Calculated properties

transition-state theory on rev-vdW-DF2//r2SCAN+rVV10 run on Ru (0001), bare, tricarbonyl(trimethylenemethane)ruthenium adsorbed on a full inhibitor layer of (dimethylamino)trimethylsilane (bound by SiMe3(NMe2) → SiC5H14N* + ½ H2; 1.9 per nm²), lateral cell area 1.57 nm², under 10 Pa of gas (remark: not checked against measurements; it binds more strongly between the inhibitors; with estimated vibrations) finished: log10(θ) at adsorption-desorption equilibrium for the intact molecule, 250 °C, reactions ignored = -14.9
transition-state theory on rev-vdW-DF2//r2SCAN+rVV10 run on amorphous SiO₂ with 4.1 OH/nm², Mo(CO)6 adsorbed on a full inhibitor layer of pivalic acid (bound by tBuCOOH + OH* → C5H9O2* + H2O; 2.8 per nm²), less one molecule per cell,, lateral cell area 1.45 nm², under 10 Pa of gas (remark: not checked against measurements; one patch of a glass that a learned potential made; the slab has a lower form; with estimated vibrations) finished: log10(θ) at adsorption-desorption equilibrium for the intact molecule, 250 °C, reactions ignored = -7.8
transition-state theory on r2SCAN+rVV10 run on amorphous Si₃N₄ film surface with NH₂ and NH site densities of 4.3 and 4.3 nm⁻², respectively, B2H6 adsorbed, lateral cell area 1.16 nm², under 10 Pa of gas (remark: not checked against measurements; one patch of a glass that a learned potential made; the slab has a lower form) finished: log10(θ) at adsorption-desorption equilibrium for the intact molecule, 250 °C, reactions ignored = -7.4
transition-state theory on optB88-vdW//r2SCAN+rVV10 run on bare TiN(100), bis(ethylcyclopentadienyl)ruthenium adsorbed on a full inhibitor layer of ethanol (bound by EtOH → C2H5O* + ½ H2; 6.7 per nm²), less one molecule per cell,, 1.78 nm² cell, gas at 10 Pa (remark: not checked against measurements; its electronic state is in doubt; with estimated vibrations) finished: log10(θ) at adsorption-desorption equilibrium for the intact molecule, 250 °C, reactions ignored = -6.4
transition-state theory on optB88-vdW//r2SCAN+rVV10 run on W (110), bare, MoCl5 adsorbed on a full inhibitor layer of (dimethylamino)trimethylsilane (bound by SiMe3(NMe2) → SiC5H14N* + ½ H2; 2.0 per nm²), lateral cell area 1.48 nm², under 10 Pa of gas (remark: not checked against measurements; the inhibitors move aside, over an unknown barrier; with estimated vibrations) finished: log10(θ) at adsorption-desorption equilibrium for the intact molecule, 400 °C, reactions ignored = 0.0
transition-state theory on r2SCAN+rVV10 run on amorphous HfO₂ with 6.7 OH/nm², tetrakis(tert-butoxo)hafnium adsorbed, lateral cell area 2.39 nm², under 10 Pa of gas (remark: not checked against measurements; one patch of a glass that a learned potential made) finished: log10(θ) at adsorption-desorption equilibrium for the intact molecule, 250 °C, reactions ignored = 0.0
transition-state theory on optB88-vdW//r2SCAN+rVV10 run on Mo (110), bare, MoOF4 adsorbed on a full inhibitor layer of butanethiol (bound by BuSH → C4H9S* + ½ H2; 5.9 per nm²), less one molecule per cell,, lateral cell area 1.54 nm², under 10 Pa of gas (remark: not checked against measurements; it binds more strongly between the inhibitors; the adsorbed precursor is ionized, so this holds only at about one per cell; with estimated vibrations) finished: log10(θ) at adsorption-desorption equilibrium for the intact molecule, 400 °C, reactions ignored = -2.2